Calculated properties

formula; symmetry; functional; theoretical smallest direct gap [eV]; lab value
8H-silicon carbide; -; HSE06@PBE; 3.897; SiC (3C, F-43m): smallest direct gap 6.0 eV (298 K)
H2 Na1 O2 Tl1; Pm; mBJ; 3.287; -